When ordered WSe1.75Te0.25 [Cm, monoclinic] (-1.2% biaxial strain in the (100) plane) is calculated with GFN1-xTB (tight binding) (remark: doubtful), the conduction-band effective mass is 0.50 m₀.

When BrS [Aea2, orthorhombic] is calculated with LDA (remark: doubtful: it relaxed to a cell whose proportions differ from the given one's by over 8%), the conduction-band effective mass is 1.49 m₀.

We ran rev-vdW-DF2 on AsBrGa2 [R3m, rhombohedral] (remark: doubtful) and found that its conduction-band effective mass is 0.17 m₀.

When a two-dimensional structure of B2NP is calculated with GFN1-xTB (tight binding), the conduction-band effective mass is 0.55 m₀.

When Ba2O6TiZr [Fm-3m, cubic] is calculated with WC, the conduction-band effective mass is 0.58 m₀.

When ordered Hf0.5Zr0.5O2 [I4_1/a, tetragonal] (+1.5% uniaxial strain along [001], other dimensions held) is calculated with optB88-vdW, the conduction-band effective mass is 0.89 m₀.

When Ce3O8Ti [C2/m, monoclinic] is calculated with PBEsol (remark: doubtful), the conduction-band effective mass is 4.28 m₀.

When Br3Cl3Cs2Sn2 [P4mm, tetragonal] is calculated with PBE, the conduction-band effective mass is 0.16 m₀.

We ran LDA on MgCdZn2O4 [Pmm2] (-3% biaxial strain in the (100) plane) and found that its conduction-band effective mass is 0.17 m₀.

When fluorite zirconium oxide is calculated with PBEsol, the conduction-band effective mass is 0.76 m₀.

We ran LDA on ordered W0.25Mo0.75Te2 [Imm2, orthorhombic] (remark: doubtful) and found that its conduction-band effective mass is 0.49 m₀.

We ran PBEsol on ε-lutetium sesquisulfide (remark: doubtful) and found that its conduction-band effective mass is 0.86 m₀.

We ran PBEsol on cubic perovskite CsCdF3 [Pm-3m] (-2.4% biaxial strain in the (001) plane) and found that its conduction-band effective mass is 0.40 m₀.

We ran PBEsol on O6PbSn2Sr [P-6m2, hexagonal] and found that its conduction-band effective mass is 0.54 m₀.

When dipotassium sulfide [Pnma, orthorhombic] is calculated with PBEsol, the conduction-band effective mass is 0.31 m₀.

We ran PBEsol on HfO6Sn2Zr [P4/mmm, tetragonal] (on the lattice of Pb2HfZrO6) (remark: doubtful) and found that its conduction-band effective mass is 0.24 m₀.